First-principles data

Formula, Symmetry, Case, Functional, Remark, m_Pd at the fault-plane nearest site [μB], Local magnetic moment on Pd in the bulk-like region away from the fault [μB]
ruthenium monoaluminide, No. 221, Pd_Ru at the unstable stacking fault (USF) of the [001](110) slip system, r2SCAN, this method probably overstates the magnetism, 0.01, 0.00